hydroxylated ($\bar{1}$11) surface of monoclinic HfO$_{2}$, bearing 2.3 terminal and 2.3 bridging OH groups per square nanometre, reaction O-H* + SiMe3Cl → O-SiMe3* + HCl (first ligand exchange), periodic surface cell, 1.31 nm²
functional: r2SCAN+rVV10
change in the pre-reaction adsorption energy on including ZPE: 0.00 eV
zero-point vibrational energy (ZPVE) correction to the reaction energy between separated reactants and separated products: -0.13 eV

chlorine-passivated silicon (001) surface with 2×1 periodicity, reaction SiH4(g) + Cl* → SiH3* + HCl(g) (exchange with a surface group; the two bonds swap partners) at a surface Si atom, periodic surface cell, 2.36 nm²
functional: r2SCAN+rVV10
change in the pre-reaction adsorption energy on including ZPE: 0.03 eV